Calculated properties

| Compound | Symmetry | Method | Result | expt. |
|---|---|---|---|---|
| Cr$_2$GeO$_5$ | C2/c | HSE06 | computed smallest valence-to-conduction band separation at the same k-point 4.32 eV; computed band gap including spin-orbit coupling 4.29 eV | - |
| Ta4Pt5Ge5 | Cc | HSE06 | computed smallest valence-to-conduction band separation at the same k-point 1.48 eV; computed band gap including spin-orbit coupling 1.45 eV | - |
| ScGeNbO6 | C2/c | r2SCAN | computed smallest valence-to-conduction band separation at the same k-point 2.67 eV | - |
| GaRuO$_4$ | P-42$_1$m | HSE06 | computed smallest valence-to-conduction band separation at the same k-point 1.65 eV; mass per unit volume 6.34 g/cm3; decomposition energy ΔE$_d$ (compound minus competing phases) 62 meV per atom | - |
| CdAlSbSe | Pca2$_1$ | HSE06 | computed smallest valence-to-conduction band separation at the same k-point 1.67 eV | - |
| CrTc$_2$O$_2$F$_7$ | C2/c | r2SCAN+U | computed smallest valence-to-conduction band separation at the same k-point 1.17 eV | - |
| Rb$_3$Li$_2$I$_5$ | Pnma | HSE06 | computed smallest valence-to-conduction band separation at the same k-point 4.45 eV; computed band gap including spin-orbit coupling 4.21 eV | - |
| Cr4SeS5 | Iba2 | HSE06 | computed smallest valence-to-conduction band separation at the same k-point 1.15 eV | - |
| Li$_2$Al$_3$AsS$_4$ | I-4m2 | HSE06 | computed smallest valence-to-conduction band separation at the same k-point 2.84 eV | - |
| Sc$_2$MoN$_4$ | R3m | r2SCAN | computed smallest valence-to-conduction band separation at the same k-point 0.42 eV | - |
| Ca$_5$Cu$_6$O$_{12}$ | P2/c | r2SCAN+U | computed smallest valence-to-conduction band separation at the same k-point 0.22 eV | - |
| BaBi2O6 | Pmma | r2SCANh | computed smallest valence-to-conduction band separation at the same k-point 0.30 eV; mass per unit volume 7.53 g/cm3; decomposition energy ΔE$_d$ (compound minus competing phases) 147 meV per atom | BaBi2O6 (PbSb2O6 type, P-31m): band gap 1.93 eV |
| copper oxysulfate | Fddd | HSE06 | computed smallest valence-to-conduction band separation at the same k-point 3.75 eV; mass per unit volume 4.42 g/cm3; decomposition energy ΔE$_d$ (compound minus competing phases) 41 meV per atom | Cu2O(SO4) (dolerophanite, C2/m): density 4.171 g/cm³ (298 K, X-ray diffraction) |
| alumina | Pna2$_1$ | r2SCAN | computed smallest valence-to-conduction band separation at the same k-point 5.99 eV | Al2O3 (α (sapphire), R-3c): band gap 8.8 eV |
| YPaO$_4$ | P4/mmm | r2SCAN | computed smallest valence-to-conduction band separation at the same k-point 3.09 eV | - |
| Lu$_3$MgZrN$_5$ | Cm | HSE06 | computed smallest valence-to-conduction band separation at the same k-point 1.99 eV | - |
| AgBiTeSe | P3m1 | r2SCAN+rVV10 | computed smallest valence-to-conduction band separation at the same k-point 1.04 eV | - |
| Mg$_2$HgO$_3$ | P-1 | r2SCAN+rVV10 | computed smallest valence-to-conduction band separation at the same k-point 1.44 eV | - |
| MgBeH$_4$ | Pnma | HSE06 | computed smallest valence-to-conduction band separation at the same k-point 5.48 eV | - |
| Rb$_2$HfTeO$_6$ | Fm-3m | HSE06 | computed smallest valence-to-conduction band separation at the same k-point 4.11 eV; computed band gap including spin-orbit coupling 4.07 eV | - |
| NiSc2O5 | P-1 | r2SCAN+U | computed smallest valence-to-conduction band separation at the same k-point 1.76 eV | - |
| Ba$_3$Y$_2$P$_4$ | Pnnm | r2SCAN | computed smallest valence-to-conduction band separation at the same k-point 1.33 eV | - |
| ZnRu$_2$O$_5$ | Cmcm | r2SCAN | computed smallest valence-to-conduction band separation at the same k-point 0.22 eV | - |
| sodium orthovanadate | P6$_3$mc | r2SCAN | computed smallest valence-to-conduction band separation at the same k-point 4.46 eV | - |